Computed values

Calculations on the reaction RhCp(CO)2* → Rh(CO)2* + (Cp)* on Rh(211) precovered with 7.9 O per nm² (in-plane cell area 1.78 nm²) with RPBE//rev-vdW-DF2 (remark: the layer rearranges into a higher form than its reference, and a lower one may exist; an adsorbate's ring lies on the surface, and has nearly left its metal; the reactant is unbound in this method, so this means little) yield an ETS − EIS, with the adsorbed reactant as initial state of 0.70 eV.